First-principles data

- Fe₄NiIr₇ (P3̄m1, trigonal): r2SCAN formation energy -0.1 eV/atom
- HfMn₂Pt₉ (P4/mmm, tetragonal): r2SCAN site moments (Mn) 4.11 μB
- MgMn₃TiO₈ (C2/m, monoclinic): r²SCAN+U elastic constant (C46) 2.2 GPa
- CsSmSiS₄ (P2₁2₁2₁, orthorhombic): r²SCAN+rVV10 electron mass (along b) 0.86 m_e, electron mass (along a) 1.6 m_e
- CsKMoF₆ (P3̄1c, trigonal): r²SCAN+U energy above hull 40 meV/atom, density 3.11 g/cm³
- TiAuB (Cmcm, orthorhombic): r2SCAN mean Bader charge (Ti) 1.53 e, mean Bader charge (Au) -0.65 e, mean Bader charge (B) -0.89 e
- MgSn₃Se₄ (R3̄m, rhombohedral): r²SCAN+rVV10 bulk modulus 58 GPa
- Pr6Fe13Sb (I4/mcm): r2SCAN formation energy -0.1 eV/atom
- SrPt₂In (R3̄m, rhombohedral): r2SCAN absorption of a small sphere in water (400 to 700 nm) 26 μm²/μm³, absorption of a small sphere in water (700 to 1350 nm) 5.2 μm²/μm³
- Cs₆BaF₈ (Fm3̄m, cubic): r²SCAN shifted to the HSE06 gap refractive index at long wavelengths 1.47, electronic permittivity 2.16, refractive index at 589 nm 1.48, Abbe number 76, onset of direct absorption at 1 per μm 7.47 eV, calculated onset above band gap 0.42 eV
- K₂LiTe₂ (C2/m, monoclinic): r²SCAN + SOC valence spin splitting 0.00 meV, valence spin splitting coefficient α 0.00 eV Å, conduction spin splitting 0.00 meV, conduction spin splitting coefficient α 0.00 eV Å
- Pt3Ge (Imma): r2SCAN formation energy -0.3 eV/atom
- Sr₄AgGa (P4/mmm, tetragonal): r2SCAN plasma frequency 2.87 eV, rms Fermi velocity 4.92 ×10⁵ m/s, resistivity times mean free path 32.1 ×10⁻¹⁶ Ω m², lowest plasma frequency 1.52 eV, highest plasma frequency 3.35 eV, resistivity times mean free path along best axis 23.7 ×10⁻¹⁶ Ω m²
- BaIn₂Al₂ (P4/nmm, tetragonal): r2SCAN field gradient Vzz (Ba) 3.35 ×10²¹ V/m², field gradient's asymmetry (Ba) 0.00, quadrupole coupling size (Ba) 19.1 MHz, highest NQR line (Ba) 9.57 MHz
- MnNi₄Al (C2/m, monoclinic): r2SCAN nearest neighbours (Ni–Al) 2.48 Å, nearest neighbours (Ni–Ni) 2.49 Å, nearest neighbours (Mn–Ni) 2.50 Å
- C5H5NS (P21/c): r²SCAN+rVV10 electron effective mass 3.10 m_e
- Sc2RuAg (P4/mmm): r2SCAN states at the Fermi level 0.49 per eV per atom
- Rb₂AgInCl₆ double perovskite: r²SCAN+rVV10 formation energy -1.7 eV/atom
- Sr₄Cu₃Ga (Pmm2, orthorhombic): r2SCAN plasma frequency 3.45 eV, rms Fermi velocity 4.20 ×10⁵ m/s, resistivity times mean free path 19.3 ×10⁻¹⁶ Ω m², lowest plasma frequency 1.96 eV, highest plasma frequency 4.24 eV, resistivity times mean free path along best axis 13.3 ×10⁻¹⁶ Ω m²
- BaSr₃Pd₈ (R3m, rhombohedral): r2SCAN calculated band gap 0.0 eV
- ZrVF₆ (Fm3̄m, cubic): HSE06 sizes of the largest moments within atomic spheres (V) 2.27 μB
- Sr₂BiGeS₅ (Cmc2₁, orthorhombic): r²SCAN+rVV10 volume 25 Å³/atom
- TiNb₄Rh₅ (P4/mmm, tetragonal): r2SCAN colour CIELAB (L*) 82, colour CIELAB (a*) 0.00, colour CIELAB (b*) 3, colour CIELAB (C*) 3
- C12H8Ag2N8O6 (C2/c): HSE06 calculated band gap 2.4 eV